First-principles data

Formula & Space group & Method & Result \\
\hline
CsNbB2O6 & Pmn21 & DFT-r2SCAN & hole polaron level depth (ε_pol − E_VBM) 2.46 eV; EST (hole) 0.859 eV \\
rhombohedral YOF & - & DFT-r2SCAN & hole polaron level depth (ε_pol − E_VBM) 2.63 eV; EST (hole) 0.965 eV \\
CuBC4N4 & P-43m & DFT-r2SCAN & hole polaron level depth (ε_pol − E_VBM) 0.72 eV; EST (hole) 0.28 eV \\
scandium molybdenum oxide Sc6MoO12 & R-3 & DFT-r2SCAN & hole polaron level depth (ε_pol − E_VBM) 1.98 eV; EST (hole) 0.68 eV; O-site self-trapped hole (STH) level above the valence band edge 1.98 eV \\
KLiSe2O7 & P-1 & DFT-r2SCAN & hole polaron level depth (ε_pol − E_VBM) 2.42 eV; EST (hole) 0.967 eV \\
H14SiC4N2F6 & P-1 & r2SCAN+rVV10 & hole polaron level depth (ε_pol − E_VBM) 3.63 eV; EST (hole) 1.33 eV \\
Zr3SnO8 & P-43m & DFT-r2SCAN & hole polaron level depth (ε_pol − E_VBM) 1.83 eV; EST (hole) 0.70 eV \\
Sc2(CN2)3 & R-3c & DFT-r2SCAN & hole polaron level depth (ε_pol − E_VBM) 1.06 eV; EST (hole) 0.42 eV \\
GaGeO3 & P-31m & DFT-r2SCAN & hole polaron level depth (ε_pol − E_VBM) 1.07 eV; EST (hole) 0.25 eV; O-site self-trapped hole (STH) level above the valence band edge 0.00 eV \\
Bi3Ga5O12 & Ia-3d & DFT-r2SCAN & hole polaron level depth (ε_pol − E_VBM) 1.13 eV; EST (hole) 0.39 eV \\
ErPO4 & I41/amd & DFT-r2SCAN & hole polaron level depth (ε_pol − E_VBM) 1.64 eV; EST (hole) 0.52 eV \\
beta1-K2ThF6 & - & r2SCAN+rVV10 & hole polaron level depth (ε_pol − E_VBM) 4.49 eV; EST (hole) 1.765 eV \\
HAsO3 & P21/c & r2SCAN+rVV10 & hole polaron level depth (ε_pol − E_VBM) 3.82 eV; EST (hole) 1.477 eV \\
RbSbF5 & P1 & r2SCAN+rVV10 & hole polaron level depth (ε_pol − E_VBM) 3.31 eV; EST (hole) 1.293 eV \\
sodium thallium sulfide NaTlS3 & Cm & r2SCAN+rVV10 & hole polaron level depth (ε_pol − E_VBM) 0.65 eV; EST (hole) 0.21 eV \\
Sr2SiS4 & P21/m & r2SCAN+rVV10 & hole polaron level depth (ε_pol − E_VBM) 1.83 eV; EST (hole) 0.56 eV \\